With r2SCAN, we obtain for Hg6Ge2O7 (C2/m, #12) a main component Vzz of the EFG tensor at Ge of 4.51 ×10²¹ V/m², an asymmetry parameter of the electric field gradient at Ge of 0.50, a magnitude of CQ(Ge) of 21.4 MHz and a Ge NQR frequency ν_NQR (highest line) of 3.49 MHz. With r2SCAN+rVV10, we obtain for C16H22ORu (P-1, #2) a main component Vzz of the EFG tensor at Ru of -9.81 ×10²¹ V/m², an asymmetry parameter of the electric field gradient at Ru of 0.77, a magnitude of CQ(Ru) of 109 MHz, a Ru NQR frequency ν_NQR (highest line) of 30.0 MHz, a main component Vzz of the EFG tensor at O of 0.98 ×10²¹ V/m² and an asymmetry parameter of the electric field gradient at O of 0.59. Calculations on C7H4FO5PZn2 (P21/c, #14) with r2SCAN+rVV10 yield a main component Vzz of the EFG tensor at P of -2.87 ×10²¹ V/m², an asymmetry parameter of the electric field gradient at P of 0.77, a main component Vzz of the EFG tensor at F of -4.40 ×10²¹ V/m² and an asymmetry parameter of the electric field gradient at F of 0.60. With r2SCAN+rVV10, we obtain for KScSn2Cl8 (P-1, #2) a main component Vzz of the EFG tensor at K of -1.89 ×10²¹ V/m², an asymmetry parameter of the electric field gradient at K of 0.25, a magnitude of CQ(K) of 2.75 MHz, a K NQR frequency ν_NQR (highest line) of 1.39 MHz, a main component Vzz of the EFG tensor at Sc of 2.32 ×10²¹ V/m² and an asymmetry parameter of the electric field gradient at Sc of 0.69. Calculations on Y5Sn2Ge2 (Cmce, #64) with r2SCAN yield a main component Vzz of the EFG tensor at Sn of 13.7 ×10²¹ V/m², an asymmetry parameter of the electric field gradient at Sn of 0.42, a main component Vzz of the EFG tensor at Ge of 6.76 ×10²¹ V/m², an asymmetry parameter of the electric field gradient at Ge of 0.15, a magnitude of CQ(Ge) of 32.0 MHz and a Ge NQR frequency ν_NQR (highest line) of 5.33 MHz. With r2SCAN+rVV10, we obtain for CsKGa2I8 (R-3) a main component Vzz of the EFG tensor at Cs of -2.23 ×10²¹ V/m², an asymmetry parameter of the electric field gradient at Cs of 0.00, a magnitude of CQ(Cs) of 0.185 MHz, a Cs NQR frequency ν_NQR (highest line) of 0.040 MHz, a main component Vzz of the EFG tensor at K of -0.167 ×10²¹ V/m² and an asymmetry parameter of the electric field gradient at K of 0.00. Calculations on Ba4Au2N (P21/m) with r2SCAN yield a main component Vzz of the EFG tensor at N of 0.48 ×10²¹ V/m², an asymmetry parameter of the electric field gradient at N of 0.57, a magnitude of CQ(N) of 0.235 MHz and a N NQR frequency ν_NQR (highest line) of 0.210 MHz. Calculations on V6W5Cr (Immm) with r2SCAN yield a main component Vzz of the EFG tensor at Cr of -0.15 ×10²¹ V/m², an asymmetry parameter of the electric field gradient at Cr of 0.44, a magnitude of CQ(Cr) of 0.538 MHz and a Cr NQR frequency ν_NQR (highest line) of 0.277 MHz.